Within r²SCAN, an In atom (bonded to 5 O; 3.64 Å from the defect) at an O vacancy (charge +2; the missing O was bonded to 1 In, 1 Ga and 1 Zn; nearest metals Ga at 2.1 Å, Zn at 2.1 Å, In at 2.2 Å, Ga at 3.1 Å and Ga at 3.3 Å) in amorphous In-Ga-Zn oxide (In:Ga:Zn = 3:2:1) (remark: such values missed their lab check, which had only other elements; a learned potential made the glass) is found to have a ¹¹⁵In C_Q of -216 MHz and a quadrupole asymmetry parameter η of 0.83.

Within HSE06 on r²SCAN geometries, an In atom (bonded to 5 O at 2.06 to 2.17 Å) in amorphous indium-zinc oxide (1:1 In:Zn) (sample 5, generated by quenching, no defect introduced) (remark: such values missed their lab check, which had only other elements; a learned potential made the glass) is found to have a ¹¹⁵In C_Q of -77 MHz.

Within HSE06 on r²SCAN geometries, an In atom (bonded to 4 O at 2.05 to 2.17 Å) in amorphous indium-zinc oxide (2:1 In:Zn) (sample 4, generated by quenching, no defect introduced) (remark: such values missed their lab check, which had only other elements; a learned potential made the glass) is found to have a ¹¹⁵In C_Q of -304 MHz.

An In atom (bonded to 4 O at 2.08 to 2.13 Å) in amorphous In2O3 (a-In2O3) (sample 7, generated by quenching, no defect introduced) was studied in HSE06 on r²SCAN geometries (remark: such values missed their lab check, which had only other elements; a learned potential made the glass), where its ¹¹⁵In C_Q equals 318 MHz.